aqueous-phase H2SO5 oxidation of the Si-H bond in SiH3-H, 3 further explicit waters, etchant at 1 mol/L, its parts already together, one-step oxidation; LC-ωPBE-D3(BJ)/SMD//B3LYP-D4 (remark: this method missed its lab check); Gibbs free energy of the reactant complex relative to the separated reactants at 25 °C 25.9 kJ/mol; Gibbs free energy of activation relative to the separated reactants at 25 °C (Si–O and H–O forming, Si–H and O–O breaking, 2 H transferred) 174.5 kJ/mol; Gibbs free energy of the product complex relative to the separated reactants at 25 °C -413.9 kJ/mol
gaseous W(CO)5(py)⁺, doublet, cation of: pentacarbonyl(pyridine)tungsten; ωB97X-D3(BJ); shortest distance from the central tungsten atom to a ligand carbon atom 2.064 angstrom; center-to-ligand d_max(W–C) 2.096 angstrom; W–N distance 2.235 angstrom; smallest angle subtended at tungsten by two bonded carbon atoms 85 degrees; largest carbon–tungsten–carbon bond angle 179 degrees; minimum bond angle θ(C–W–N) 91 degrees